Computed values

* zirconium niobium tantalum germanide (Zr2Nb3TaGe4) (No. 6): LAK (remark: doubtful: it includes the strain energy of another functional's geometry) Zr5TaGe4–Nb5TaGe4 mixing energy (P4/m endmembers as reference) -12.93 meV atom⁻¹
* zirconium niobium tantalum germanide (ZrNb4TaGe4) (No. 83): DFT-r2SCAN Zr5TaGe4–Nb5TaGe4 mixing energy (P4/m endmembers as reference) 11.48 meV atom⁻¹